formula; symmetry; system; theory; remark; result
Tc2FeGe3; Cmmm; -; r2SCAN; -; formation energy 0.00 eV per atom
NbOs(211) slab; Pm-3m; -; r2SCAN; -; work function 4.13 eV
Mn3Fe9Rh(04-1) slab; P1; -; r2SCAN; -; surface energy 2.26 J/m²
Ca15Cu16CrO32; C2/m; -; r2SCAN+U; -; "density 4.83 g/cm³; energy above competing phases 49 meV/atom; states at Fermi level 0.08 per eV per atom"
Hf2VFeAl2; Cmcm; -; r2SCAN; -; "shear modulus 81 GPa; Young's modulus 200 GPa"
TaPt3(001) slab; Pmmn; -; r2SCAN+rVV10; -; surface energy 2.37 J/m²
Nb5Re; Cmmm; -; r2SCAN; -; volume 17.3 Å³ per atom
monoclinic Nb6C5; C2/m; -; r2SCAN+rVV10; -; net magnetic moment 0.00 μB per atom
Sc3SiS2; Cmcm; -; r2SCAN; -; volume 17.8 Å³ per atom
TlTeS; P21/c; -; a search for surface states (r2SCAN+rVV10); "may differ on a face or cut of like energy; a narrow gap among heavy atoms, without spin-orbit coupling"; "calculated part of the gap that surface states fill 0.00 eV; calculated reach of filled surface states into the gap 0.00 eV; calculated reach of empty surface states into the gap 0.00 eV"
ordered PbTe0.5Se0.5; R-3m; -; r2SCAN; -; net magnetic moment 0.00 μB per atom
Cu2ZnSnTe2Se2; P1; (-111) surface; r2SCAN; may be polar; surface energy 0.40 J/m²
farringtonite Mg3(PO4)2; P21/c; (001) surface; r2SCAN; -; surface energy 0.96 J/m²
BiInO4; P21/c; element: O, hole: whole; r2SCAN, with a whole hole; -; "first inflection of the O K edge with a whole hole 529.0 eV; first peak of the O K edge with a whole hole 529.7 eV; cross-section at the first peak of the O K edge with a whole hole 0.571 Mb; tallest peak of the O K edge with a whole hole 537.8 eV"
NaCuTe; P4/nmm; -; r2SCAN; -; formation energy -0.58 eV per atom
AgHg2GaSe4(102) slab; I-4; -; r2SCAN+rVV10; -; surface energy 0.38 J/m²